Computed values

formula  symmetry  system  theory  remark  result
GaVO4  I-4  -  MS0  doubtful  harmonic mean of the directional hole effective masses 4.598 m0
NaLiCa₂Cl₆  R3, rhombohedral  1 + 1 superlattice  DFT (PBEsol)  -  harmonic mean of the directional hole effective masses 1.300 m0
Ag₂ZnGeTe₄  I-4, tetragonal  -  DFT (r2SCAN)  -  harmonic mean of the directional hole effective masses 0.122 m0
Mg₂Cd₂SSe₃  Cm, monoclinic  -  DFT (PBEsol)  -  harmonic mean of the directional hole effective masses 0.353 m0
wolframite-type MgMoO₄  -  -  DFT (r2SCAN)  doubtful  harmonic mean of the directional hole effective masses 2.947 m0
PbO  Pmn2₁, orthorhombic  -  TASK  -  harmonic mean of the directional hole effective masses 1.887 m0
KZrO₃  C2/m, monoclinic  -  DFT (PBEsol)  doubtful  harmonic mean of the directional hole effective masses 2.693 m0
BaHOBr  P63mc  -  optPBE-vdW  doubtful  harmonic mean of the directional hole effective masses 1.934 m0
Ca2ZrSiO6  P4/mmm  1 + 1 superlattice  hybrid DFT (HSE06)  doubtful  harmonic mean of the directional hole effective masses 1.239 m0
ordered Hf₀.₅Zr₀.₅O₂  Pm, monoclinic  1 + 1 superlattice  PBEsol+SOC  doubtful  harmonic mean of the directional hole effective masses 2.075 m0
LiAuS  Cmcm, orthorhombic  -  TM  doubtful  harmonic mean of the directional hole effective masses 0.569 m0
InBiV₂O₈  I-4, tetragonal  1 + 1 superlattice  mBJ  -  harmonic mean of the directional hole effective masses 2.950 m0; optical transition energy (median) 6.403 eV